According to hybrid DFT (HSE06), LiCa2ZnAsTe2 (R3m) has a net magnetic moment μ of 0.0 μB/atom.
According to r2SCAN+rVV10, Sc2TeSe2 (Fddd) has a net magnetic moment μ of 0.0 μB/atom.